crystal  symmetry  method  result
C9H9Cl2NO  P-1  r²SCAN+rVV10  electrons per atom (filled shells, N 2p) 3.2; band centre from the valence band top (filled shells, N 2p) -5.16 eV; electrons per atom (filled shells, Cl 3p) 5.0; band centre from the valence band top (filled shells, Cl 3p) -2.95 eV
VMnIr6  P4/mmm  r2SCAN  unscreened plasma energy of free electrons 5.44 eV; least unscreened plasma energy over polarisations 5.10 eV; plasmonic quality −ε1/ε2 at 633 nm 0.04; sunlight absorbed by an opaque piece 30 %; daylight through a 10 nm film 8 %; width of hyperbolic range 0.00 eV